DFT results

At the vdW-DF-C09 level, Pb2Se3Sn [P-3m1] shows a cell volume per atom of 28.6 Å^3/atom.

According to PBEsol, Cl6RhSr [R-3m] (remark: doubtful) has a mass density of 3.154 g cm⁻³, a lattice parameter a of 10.06 Å, a c-axis lattice parameter of 7.270 Å and an average of the 12 shortest interatomic distances from the Sr site of 3.395 Å.